First-principles data

[rev-vdW-DF2 with HSE06 band edges] cuprite (Cu2O), point defect Pt_{i}, μi = μi(pure element) for every species (remark: a lower state may be missing; not checked against measurements): ΔHf (EF = E_VBM + Eg/2) = 2.66 eV, ground-state defect charge for EF − EV = Eg/2 = 0.00 e
[rev-vdW-DF2 with HSE06 band edges] Ga3AlP4 [P-43m], Bi-on-Al substitution, ordered compound, μ_i set to the pure elements (remark: not checked against measurements): ΔHf (EF = E_VBM + Eg/2) = 3.48 eV, ground-state defect charge for EF − EV = Eg/2 = 0.00 e
[HSE] cubic ordered AlSb0.125As0.875 [F-43m], point defect Sc_{Al}, ordered alloy, 16e Wyckoff site, 4-fold As coordination, average bond length 2.48 Å, chemical potentials of the pure elements (remark: a hybrid suits this metal reservoir poorly; not checked against measurements): ΔHf (EF = E_VBM + Eg/2) = -0.61 eV, ground-state defect charge for EF − EV = Eg/2 = 0.00 e, ΔEf(q = 0) with the Fermi energy at the VBM = -0.61 eV
[HSE] CuAu-ordered GaAlAs2 [P-4m2], Rh on Al's site, an ordered alloy, with the pure elements as reservoirs (remark: a hybrid suits this metal reservoir poorly; not checked against measurements): ΔHf (EF = E_VBM + Eg/2) = 2.06 eV, ground-state defect charge for EF − EV = Eg/2 = -1 e, ΔEf(q = +2) with the Fermi energy at the VBM = 1.53 eV, ΔEf(q = +1) with the Fermi energy at the VBM = 1.67 eV, ΔEf(q = 0) with the Fermi energy at the VBM = 2.13 eV, ΔEf(q = -1) with the Fermi energy at the VBM = 2.99 eV